DFT results

HCHO(a) → CH₂(a) + O(a) on the Ru(10-15) facet / optB88-vdW//rev-vdW-DF2 (remark: the same calculation in rev-vdW-DF2 missed its lab check) / energy barrier for the surface reaction from the adsorbed initial state 0.78 eV / apparent activation energy relative to the gas-phase reactant -1.01 eV
freestanding (001)-oriented HfO₂ thin film 6 cation layers thick, cut from the ferroelectric orthorhombic Pca2_1 phase, polar axis c, 1×2 cell, with 2 × (OH⁻ added on the positive face and H⁺ added on the negative face), doped with 1 Ta for Hf and 1 N for O per 52 Å² cell, dopants in the outermost cation layer at the polarization's negative face / one-shot HSE06 on r²SCAN+rVV10 orbitals and geometries (remark: not checked against measurements; includes a lasting rearrangement of the host) / solution energy (taking up monoclinic TaON and giving off monoclinic HfO2) -0.711 eV per Ta
YRu2Ge2 (I4/mmm), r2SCAN structure / PBEsol + Boltzmann transport with a constant relaxation time (remark: the same calculation in r2SCAN missed its lab check on Hall coefficients for a constant mean free path) / ordinary RH (B ∥ a, B → 0, 295 K) 2.84 ×10⁻¹⁰ m³/C / normal Hall coefficient at 295 K in a weak magnetic field parallel to c (negative for n-type conduction) 0.909 ×10⁻¹⁰ m³/C / 295 K ordinary Hall coeff. (low field, avg. over directions, − for electrons, + for holes) 2.20 ×10⁻¹⁰ m³/C
c-BN, silicon-on-nitrogen substitution (Si(N)) / DD-RSH-CAM (remark: this method missed its lab check on levels) / emission linewidth at 300 K for electron capture by the 0 charge state 0.74 eV
a-InGaO (In:Ga = 1:5), O atom (bonded to 1 In and 2 Ga; 2.96 Å from the defect) at an O vacancy holding two H (charge +2; as one H on metal and a hydroxyl; the missing O was bonded to 1 In and 3 Ga; nearest metals Ga at 1.9 Å, Ga at 2.2 Å, Ga at 2.3 Å, In at 2.5 Å and Ga at 3.6 Å) / LAK on r²SCAN geometries (remark: such values missed their lab check; a learned potential made the glass) / oxygen-17 quadrupolar coupling C_Q 5.01 MHz
neutral Ar atom interacting with a neutral Ti atom in vacuum, lowest electronic state found, classical scattering by the repulsive part of the potential, by centre-of-mass energy / scalar-relativistic PBE0 (remark: not checked against measurements) / diffusion cross section at 100 eV 3.46 Å² / diffusion cross section at 300 eV 1.96 Å² / diffusion cross section at 1000 eV 0.941 Å² / diffusion cross section at 3000 eV 0.421 Å²
thermal Mo ALD on Mo(110) with MoHCp(CO)3 as the precursor and N₂H₄ as the co-reactant, doses: 10 Pa for 2 s then 100 Pa for 10 s, with 5 s purges / a mean-field microkinetic model on RPBE//rev-vdW-DF2 (worse than guessing on published processes) (remark: this model missed its lab check; the model has no sink for the precursor's carbon, so any that stays limits growth; saturation is unsure, as dense layers rebuild the surface; no growth of Mo, with solid C favoured; that may be false, as this functional puts deposition too far uphill) / net growth per cycle (GPC) of Mo at 200 °C 0.00 atoms/nm² / net growth per cycle (GPC) of Mo at 400 °C 0.00 atoms/nm²
free-standing (001) slab of tetragonal (P42/nmc) Hf₀.₅Zr₀.₅O₂ with 4 cation layers, indexed on a 3.6 × 3.6 × 5.2 Å cell, Hf and Zr in alternate planes, with 2 H2O taken up on each face per 26 Å² cell / r²SCAN+rVV10 (remark: not checked against measurements; it may have no barrier to the lower form; sensitive to the arrangement of H; only metastable) / average bond length d of H₂O with 2 cation neighbors on the lower-vacuum-level side 2.38 Å / mean QTAIM charge of H₂O bonded to 2 cations at the surface with the lower vacuum energy level 0.00 e